Calculations on Mg on Hf's site next to N on O's site in monoclinic HfO2 (P21/c) (charge +2, spin 1/2, on the O site with 3 Hf at a mean 2.08 Å, about C1 symmetry, nucleus: Hf with 7 O at 2.03 to 2.44 Å, 3.51 Å from the atom with the most spin) with HSE06 (remark: the isotropic part lacks core polarization) yield a principal component of A(¹⁷⁷Hf) with the smallest absolute value of 5.02 MHz, a hafnium-177 hyperfine interaction tensor eigenvalue with the middle absolute value of 5.04 MHz and a ¹⁷⁷Hf A-tensor eigenvalue of largest magnitude of 7.29 MHz.